DFT results

With r2SCAN+D3(BJ), we obtain for a free-standing 2D crystal of MgCl2 in Pmma (3-layer) an ionization potential (IP) of 7.9 eV.
With DFT-PBE, we obtain for Hf2Ni2SiGe in P-4m2 a mixing enthalpy with respect to F-43m HfNiSi and F-43m HfNiGe of 0.217 meV per atom.
With PET-OMat-S+D3(BJ) (machine-learned potential), we obtain for a free-standing 2D crystal of GaInSeTe in R3m (4-layer) an energy of cleavage of 0.3 J/m^2.
Calculations on Zr2ScCN2 in P3m1 with DFT-PBEsol yield a unit-cell edge length a of 3.240 Å and a unit-cell parameter c of 7.906 Å.